At the RPBE level, chromium impurity diffusion along the Σ7 [-111](321) STGB of FCC gold (remark: the same calculation in r2SCAN missed its lab check; may depend on the cell's width) shows a migration energy of the substitutional chromium–gold vacancy complex along [1-45] of 0.56 eV, an E<sub>m</sub>(Cr_i) along [-111], interstitial or interstitialcy of 0.56 eV and an E<sub>m</sub>(Cr_i) along [1-45], interstitial or interstitialcy of 0.56 eV.
According to r2SCAN+rVV10, HCl-adsorbed GaN(10-10) (surface density 2.0 HCl nm⁻², no preadsorbed species) (periodic surface cell, 0.99 nm² in area) has a mean net atomic charge (Bader) of added Cl with 1 Ga neighbours of -0.64 e and an average Cl–Ga bond length of added Cl bonded to 1 Ga of 2.180 Å.
According to rev-vdW-DF2, Cl/Cu(111) adlayer system with atomic Cl (slab area 0.9 × 10⁻¹⁴ cm² per cell) has a WF at 1.1 per nm² of 5.11 eV, a mean net charge per adsorbate from Bader analysis, coverage 1.1 per nm² of -0.50 e, a WF at 3.3 per nm² of 5.33 eV, a mean net charge per adsorbate from Bader analysis, coverage 3.3 per nm² of -0.49 e, a WF at 4.4 per nm² of 5.42 eV and a mean net charge per adsorbate from Bader analysis, coverage 4.4 per nm² of -0.48 e.
According to rev-vdW-DF2, SiCl(ads) on Ni(111) (slab area 0.85 × 10⁻¹⁴ cm² per cell) (remark: at best metastable in rev-vdW-DF2; a forced packing, past saturation) has a WF at 13.0 per nm² of 5.20 eV and a mean net charge per adsorbate from Bader analysis, coverage 13.0 per nm² of 0.28 e.
At the GGA-PBEsol level, the band of the bend of OH bonded to Si (the lower in wavenumber of 2 such; 11 modes per cell) on OH-terminated 4H-SiC(0001) (one OH per surface Si atom) (computational cell 1.0 nm² in area) (remark: not checked against measurements; an idealized termination; rough, from few k-points) shows a sum of the two in-plane components of the infrared intensity per cell of 210 km/mol.
According to ωB97M-V//r2SCAN+rVV10, the reaction Si* + HCOOH(g) → Si(HCOO)* + H* (on O) at a top Si atom (originally bonded to 4 O) on a-SiO<sub>2</sub> with 1.4 free OH/nm² (periodic surface cell, 1.45 nm² in area) (remark: not checked against measurements; one patch of a glass that a learned potential made; the site is in a strained three-membered ring; the surface is metastable, as it has a lower form) has a reaction energy of ligand uptake of -1.67 eV.
According to HSE06, a substitutional In impurity at the Zn site (InZn) in B4 zinc(II) oxide (chemical potentials referenced to the elemental phases) (remark: not checked against measurements) has a formation energy with the Fermi level at midgap of -0.30 eV, a stable charge state q at midgap E<sub>F</sub> of 1 e and a formation energy at the VBM for charge state +1 of -1.57 eV.
According to r2SCAN+rVV10, a surface Mg atom (bonded to 5 O, and to Cl of the adsorbate; 0.1 Å above the adsorbate-free surface's top heavy atom; one of 3 alike) beside intact adsorbed Si2Cl6 on bare (100) face of MgO (coverage = 0.71/nm2) (remark: a bond of the surface opens) has a min. Mg-O bond distance of 2.01 Å, a longest Mg-O bond distance of 2.30 Å and a Mg(surface)-Cl(adsorbate) bond distance of 2.55 Å.